formula & symmetry & case & theory & remark & result \\
\hline
LiTaO3 & R3c, rhombohedral & structure type LiNbO3, compressive load ∥ [10-10], other σij = 0 & r²SCAN & - & lateral strain ε_lat normal to the plane containing the load axis and [-12-10] at 0.8% longitudinal compressive strain 0.2 %; lateral strain ε_lat normal to the plane containing the load axis and [-12-10] at 2% longitudinal compressive strain 0.6 %; lateral strain ε_lat normal to the plane containing the load axis and [-12-10] at 4% longitudinal compressive strain 1.1 %; lateral strain ε_lat normal to the plane containing the load axis and [-12-10] at 6% longitudinal compressive strain 1.8 %; lateral strain ε_lat normal to the plane containing the load axis and [-12-10] at 8% longitudinal compressive strain 2.5 %; lateral strain ε_lat normal to the plane containing the load axis and [-12-10] at 10% longitudinal compressive strain 3.2 % \\
isolated slab with 8 metal-atom layers built from bulk P21/c HfO2 in the (011) orientation & - & NH3 coverage of 3 per 37 Å² on each side & one-shot HSE06 on r²SCAN+rVV10 orbitals and geometries & this method missed its lab check; sensitive to the arrangement of H; the k-mesh can miss a band edge & ionisation energy from the bulk band edge (face with the higher vacuum level) 5.16 eV; IE from the bulk valence band edge (lower-E_vac face) 5.05 eV \\
aqueous conversion of [WO2(C2O4)(OH)2]²⁻ (distorted octahedral, singlet, ligand bound by 2 carboxyl O) to [WO3(C2O4)]²⁻ (trigonal bipyramidal, singlet, ligand bound by 2 carboxyl O) & - & balanced by liquid water; ligand, in any protonation state: oxalate & ωB97M-V/SMD//B3LYP-D4 with no outer waters & not checked against measurements & ΔG°(25 °C) 14.8 kJ/mol \\
Mn + Os system (two neutral atoms in free space) & - & lowest electronic state found, positive when Os carries the partial positive charge & scalar-relativistic r²SCAN & - & electric dipole moment at an internuclear distance of 0.7 Å -1.33 D; electric dipole moment at an internuclear distance of 0.8 Å -1.14 D; electric dipole moment at an internuclear distance of 0.9 Å -1.07 D; electric dipole moment at an internuclear distance of 1 Å -0.98 D; electric dipole moment at an internuclear distance of 1.1 Å -0.09 D; electric dipole moment at an internuclear distance of 1.2 Å -0.16 D \\
amorphous InGaZnO_x (In/Ga/Zn molar ratio 5/1/6) & - & Zn atom (bonded to 4 O; 3.62 Å from the defect) at an O vacancy (charge 0; the missing O was bonded to 2 In, 1 Ga and 1 Zn; nearest metals Ga at 1.6 Å, In at 1.8 Å, Zn at 2.3 Å, In at 2.7 Å and In at 3.5 Å) & HSE06 on r²SCAN geometries & such values missed their lab check; a learned potential made the glass & nuclear quadrupole coupling constant C_Q of ⁶⁷Zn -21.1 MHz \\
4H-SiC & - & platinum interstitial, M_tot = 0 μ_B at q = 0, M_tot = 1 μ_B at q = -1 & DD-r²SCAN & from an extrapolated curve; such barriers missed their lab check, and real ones can be far lower & classical electron capture barrier at charge 0 from the configuration coordinate diagram 0.01 eV; Marcus barrier height for electron trapping at the defect with charge 0 0.01 eV; activation barrier for capture of a hole at charge -1, Marcus model 1.49 eV \\
β-Si3N4(0001) with 6.0 NH2 and 6.0 NH per nm² & - & band of the N-H stretch of weakly hydrogen-bonded NH bonded to two Si (2 modes per cell) at the reacting site before the step Mo(CO)6 → Mo(CO)5* + CO, 1.5 nm² cell & PBEsol & not checked against measurements; rough, from few k-points & in-plane IR intensity per cell (x + y) 870 km/mol \\
SiH2I2(ads) → SiH2I(ads) + I(ads) on the Cu(111) surface & - & - & rev-vdW-DF2 & this method missed its lab check; an adsorbate has partly split; it probably has a faster way to split & reaction barrier measured from the adsorbed reactant 0.03 eV \\